crystal & symmetry & system & functional & ionization potential (semilocal DFT) [eV] & depth of the conduction band minimum below the vacuum level in semilocal DFT [eV] \\
\hline
Sr5Nb4O15 & P-3c1 & (0001) surface, atoms: as cut, against: water & r2SCAN+rVV10 & 3.85 & 0.44 \\